Compound & Symmetry & Case & Theory & Remark & Result & measured \\
\hline
La4RuCu & Cmmm & - & hybrid DFT (HSE06) & - & computed energy gap 0.0 eV & - \\
alpha-gallium(II) telluride & - & - & HSEsol & - & computed energy gap 1.6 eV & band gap 1.8 eV (layered, 0 K) \\
zinc orthosilicate & I$\bar{4}$2m, #121 & - & PET-OMat-S (machine-learned potential) & - & K$_{0}$ 100 GPa & - \\
Ta2Si3C5 & P3m1 & -2.25% uniaxial strain along [0001] & DFT (PBEsol) & - & mean atomic volume 12 A^3/atom & - \\
In2Al3N4Sb & R3m & - & DFT (r2SCAN) & - & mean atomic volume 16 A^3/atom & - \\
In2O3 & Pbcn & +1.5% biaxial strain in the (010) plane & PBE0-1/3 & - & wavenumber of the lowest-lying optical phonon at the Brillouin zone centre (negative if imaginary) 98.49 cm-1 & - \\
Na$_{2}$BaSrBi$_{2}$ & P$\bar{4}$m2, #115 & - & hybrid DFT (HSE06) & - & CBM effective mass 0.15 m_e & - \\
Mg$_{2}$Si$_{2}$GeO$_{8}$ & C2, #5 & - & r2SCAN+D3(BJ)-ATM & - & E$_{form}$ -2.7 eV atom⁻¹ & - \\
GaGe$_{2}$SbSe$_{5}$ & P3m1, #156 & - & r2SCAN+rVV10 & - & mean atomic volume 24 A^3/atom & - \\
AgCd2GaO4 & Pmn21 & - & MACE-MPA-0 (machine-learned potential) & - & mean atomic volume 16 A^3/atom & - \\
CaGa$_{2}$Se$_{2}$Te$_{2}$ & Cccm, #66 & - & rev-vdW-DF2 & - & mean atomic volume 29 A^3/atom & - \\
TaMoB$_{2}$ & C2, #5 & - & r2SCAN+SOC & - & near-Fermi-level density of states (DOS, window half-width ≈ 0.4 eV) 0.339 states/eV per atom & - \\
Ba$_{3}$As$_{2}$P$_{4}$N$_{8}$O$_{6}$ & P$\bar{1}$, #2 & uniaxial strain ε = -1.2% along [001] & DFT (PBEsol) & - & mean atomic volume 13 A^3/atom & - \\
HfZrPt$_{2}$S$_{8}$ & C2/m, #12 & - & DFT (r2SCAN) & doubtful: it includes the strain energy of another functional's geometry & ΔH$_{mix}$ relative to HfPtS$_{4}$ (P$\bar{3}$m1) and ZrPtS$_{4}$ (P$\bar{3}$m1) 0.237 meV/atom & - \\
HgCdC$_{4}$N$_{4}$S$_{4}$ & I$\bar{4}$, #82 & uniaxial strain ε = +3% along [100] & DFT (LDA) & - & mean atomic volume 18 A^3/atom & - \\
KScSe$_{2}$ & R$\bar{3}$m, #166 & - & DFT (PBEsol) & - & computed energy gap 1.2 eV & - \\
CaPdRuSi$_{2}$ & I$\bar{4}$m2, #119 & - & hybrid DFT (HSE06) & - & mean atomic volume 17 A^3/atom & - \\
CaMg$_{5}$As$_{4}$ & P$\bar{3}$m1, #164 & - & DFT (PBEsol) & without LO-TO splitting & highest optical phonon frequency at Γ 282 cm-1 & - \\
Ta$_{5}$V & P4/mmm, #123 & +3% strain along the [110] axis, no transverse cell relaxation & DFT (PBEsol) & - & wavenumber of the lowest-lying optical phonon at the Brillouin zone centre (negative if imaginary) 52.55 cm-1 & - \\
γ-gallium(II) selenide & R3m, #160 & - & DFT (LDA) & - & wavenumber of the lowest-lying optical phonon at the Brillouin zone centre (negative if imaginary) 57.81 cm-1 & - \\
L12 TiAl3 & Pm-3m & - & vdW-DF3-opt1 & - & near-Fermi-level density of states (DOS, window half-width ≈ 0.2 eV) 0.603 states/eV per atom; avg. Fermi velocity v$_{F}$ 5.011 10⁵ m/s & - \\
BeCu$_{2}$SnTe$_{4}$ & I$\bar{4}$2m, #121 & - & DFT (r2SCAN) & - & wavenumber of the lowest-lying optical phonon at the Brillouin zone centre (negative if imaginary) 57.29 cm-1 & - \\
ZrNb$_{2}$Al$_{2}$ & P4/mbm, #127 & - & MACE-MPA-0 (machine-learned potential) & - & wavenumber of the lowest-lying optical phonon at the Brillouin zone centre (negative if imaginary) 79.47 cm-1 & - \\
LaAg$_{2}$Al$_{2}$ & I4/mmm, #139 & uniaxial strain ε = +3% along [110] & DFT (LDA) & - & mean atomic volume 21 A^3/atom & - \\